| Crystal | Space group | Method | E_f [eV atom⁻¹] |
|---|---|---|---|
| PtSi2V2 | Immm | PBEsol | -0.53 |
| MgSe3Sn2TeZn | Cm | vdW-DF2 | -0.62 |